First-principles data

r2SCAN+rVV10 run on YAl₃B₃O₁₂H₃ (No. 146) finished: density = 3.64 g/cm³, energy above competing phases = 73 meV/atom, cohesive energy = 6.14 eV/atom
r²SCAN run on Zr3Ti2TaO (Fd-3m) finished: density = 7.70 g/cm³, energy above competing phases = 80 meV/atom, cohesive energy = 6.13 eV/atom, states at Fermi level = 1.13 per eV per atom
r2SCAN+rVV10 run on HgCaSi (No. 216) finished: density = 6.23 g/cm³, energy above competing phases = 161 meV/atom, cohesive energy = 2.93 eV/atom
r²SCAN run on Si2ON2 (Aea2) finished: density = 2.91 g/cm³, energy above competing phases = 9 meV/atom, cohesive energy = 6.17 eV/atom [measured: Si2ON2 (orthorhombic, Cmc21): density = 2.81 g/cm³ (theoretical density)]
r²SCAN run on MnNb (No. 221) finished: density = 8.64 g/cm³, energy above competing phases = 49 meV/atom, cohesive energy = 4.81 eV/atom, states at Fermi level = 0.30 per eV per atom
r²SCAN run on Ga₂Ir₆CoMn₂Ge (No. 71) finished: density = 15.50 g/cm³, energy above competing phases = 30 meV/atom, cohesive energy = 5.65 eV/atom, states at Fermi level = 0.30 per eV per atom
r²SCAN run on CuSe (No. 216) finished: density = 5.88 g/cm³, energy above competing phases = 15 meV/atom, cohesive energy = 3.40 eV/atom, states at Fermi level = 0.81 per eV per atom [measured: CuSe (P63/mmc): density = 6 g/cm³, cohesive energy = 603 kJ/mol (heats of formation)]
r2SCAN+rVV10 run on InBa₁₁Sb₂As₇ (No. 45) finished: density = 5.43 g/cm³, energy above competing phases = -5 meV/atom, cohesive energy = 3.90 eV/atom
r²SCAN run on YAlB₂O₆ (No. 148) finished: density = 3.98 g/cm³, energy above competing phases = 17 meV/atom, cohesive energy = 6.88 eV/atom
PBEsol run on Y₅GeS₄ (No. 87) finished: density = 5.05 g/cm³, energy above competing phases = 2 meV/atom, states at Fermi level = 0.34 per eV per atom
r2SCAN+U run on TaCr₂Y₄SbO₁₄ (No. 12) finished: density = 6.18 g/cm³, energy above competing phases = 25 meV/atom
r2SCAN+rVV10 run on LaSr₂Si₅ (No. 63) finished: density = 4.06 g/cm³, energy above competing phases = 75 meV/atom, cohesive energy = 4.54 eV/atom, states at Fermi level = 0.54 per eV per atom